DFT results

rev-vdW-DF2 run on reaction Al(N(CH3)2)2Cl* → Al(N(CH3)2)2* + Cl* on Al/Cu-terminated θ-CuAl2(101) finished: stretched Al-Cl bond length in the TS geometry (bond breaking) = 3.03 Å, ν_imag of the transition state (magnitude, slab frozen) = 64 cm⁻¹, Q_ads^TS (Bader, net) = -0.41 e, ZPVE correction to the forward barrier height = -0.05 eV
harmonic transition-state theory on optB88-vdW//rev-vdW-DF2 run on SiHCH3* → CH3* + SiH* on the Sc/Si-terminated ScSi(010) surface (lattice parameters c < a < b) (remark: the same calculation in rev-vdW-DF2 missed its lab check on barriers) finished: log10(k_f/s⁻¹) at 200 °C = 8.4, log10(k_f/s⁻¹) at 300 °C = 9.3, log10(k_f/s⁻¹) at 400 °C = 9.9, log10(k_rev/s⁻¹) at 300 °C, per site at unit coverages = 5.3
LC-ωPBE-D3(BJ)/SMD//B3LYP-D4 run on aqueous reaction C6H16Si4 (SMILES C1[SiH]2C[SiH]3C[SiH]1C[SiH](C2)C3) + HF → C6H17FSi4 (SMILES C[SiH]1C[SiH]2C[SiH](F)C[SiH](C1)C2), undissociated molecules at 1 mol/L in pure water, no explicit solvent (remark: checked against only a few measurements; the continuum hydrates HF too weakly) finished: Gibbs free energy of reaction at 25 °C = -88.6 kJ/mol
r2SCAN+rVV10 run on perovskite KTaO3, (110) film at +2% biaxial strain, space group Cmm2 (remark: not checked against measurements) finished: normalised weight w_O at the valence band edge = 1, normalized projection of the CBM onto Ta atoms = 0.94
r2SCAN molecular dynamics run on monolayer of WSe2, one impact of a neutral 35 eV Ar atom, incident along the normal, on a line that passes 0.51 Å from Se at the top and 1.48 Å from W 1.7 Å below the top, slab at 0 K, depths below the host's highest atom, negative above it (remark: one trajectory, not a mean) finished: slab kinetic energy at 671.8 fs = 7.37 eV
HSE06 on r2SCAN geometries run on BaTiO3 (P4mm), tetragonal perovskite structure, in shear on (010) along [101], other stresses relaxed (remark: in r2SCAN the structure is unstable, or nearly so, even before it's strained; the structure may change to another form before the highest stress; on a coarse k-mesh that may miss the band edges) finished: band gap at the r2SCAN maximum stress = 3.79 eV
DD-PBE0 on HSE06 geometries run on HfSiO4 (I4_1/amd), La_Hf–Y_Hf pair, charge 0, spin 1, about C1 symmetry, nucleus: La with 8 O at 2.29 to 2.48 Å, part of the defect, 4.84 Å from the atom with the most spin (remark: the defect's images may have set the spin's place) finished: Voronoi atomic spin population ρ = 0.017 electrons
ωB97M-V//ωB97X-D3(BJ) run on the gas-phase ligand exchange Mo((CH3)3CN)2(N(CH3)2)2 + SiH2Cl2 → Mo((CH3)3CN)2(N(CH3)2)Cl + SiH2ClN(CH3)2 (remark: not checked against measurements) finished: reaction enthalpy ΔH_r (298 K) = -56.6 kJ/mol, molar Gibbs energy change on reaction at 100 °C and a pressure of 1 bar = -58.1 kJ/mol, molar Gibbs energy change on reaction at 200 °C and a pressure of 1 bar = -58.7 kJ/mol, molar Gibbs energy change on reaction at 300 °C and a pressure of 1 bar = -59.2 kJ/mol, molar Gibbs energy change on reaction at 400 °C and a pressure of 1 bar = -59.7 kJ/mol
HSE06 (partly with r2SCAN force constants) + T-matrix and Boltzmann transport run on wurtzite BeO (P6_3mc), La_Be, charge +1, no free-carrier scattering, 1e20 defects/cm³, averaged over directions (remark: the same calculation in r2SCAN missed its lab check on dopants that give free carriers; the defect's scattering is probably a little low) finished: κ_L (300 K, boundary MFP 20 nm) = 39.8 W m-1 K-1, κ_L (300 K, boundary MFP 100 nm) = 76.5 W m-1 K-1, κ_L (300 K, boundary MFP 1000 nm) = 104 W m-1 K-1
ωB97M-V//r2SCAN+rVV10 run on clean GaN(10-10), strained by −1.5% in its plane, reaction NH3(g) → NH2* + H* (dissociative adsorption; NH2 goes to the Ga atom and H to the N atom) at two bonded surface atoms (bare Ga and bare N), 1.28 nm² cell (remark: not checked against measurements) finished: adsorption energy prior to reaction, negative for binding = -1.67 eV, reaction energy at the most stable site found, from separated reactants to product = -2.23 eV
B3LYP-D4/C-PCM with no outer waters run on [MoO2(C6H4O2)2]²⁻(aq), distorted octahedral, singlet, ligand bound by 4 phenolic O; ligand, in any protonation state: catecholate finished: shortest bond length from Mo to the ligand's phenolic O = 2.003 Å, longest bond length from Mo to the ligand's phenolic O = 2.156 Å, d(Mo–O_oxo) = 1.737 Å
detailed balance with unit sticking on optB88-vdW//rev-vdW-DF2 run on Al(CH2CHCH2)(C2H5)2 adsorbate on Ni2Al3(10-11), Al-terminated (remark: the same calculation in rev-vdW-DF2 missed its lab check on binding energies) finished: common logarithm of the desorption rate coefficient k_des in s⁻¹ at 200 °C = -6.3, common logarithm of the desorption rate coefficient k_des in s⁻¹ at 300 °C = -1.9, common logarithm of the desorption rate coefficient k_des in s⁻¹ at 400 °C = 1.2